- calcium tin oxide [R3̄], bismuth-for-calcium substitution (Bi_Ca), 1/8 substitution: HSE06 (remark: doubtful: it includes the strain energy of another functional's geometry) substitution energy 7.1 eV
- AuCuInSn₃ [P3m1]: r²SCAN+SOC density of states within about 0.4 eV of the Fermi level 0.365 states/eV per atom
- BiInSb₆Te₁₂ [P1], tin-for-antimony substitution (Sn_Sb) (site 4 of 6), 1/12 substitution: HSE06+D3(BJ) (remark: doubtful: it includes the strain energy of another functional's geometry) substitution energy -0.2 eV
- Cu₂SiTe₃ [Fdd2]: r²SCAN (remark: doubtful: it includes the strain energy of another functional's geometry) formation energy -0.1 eV per atom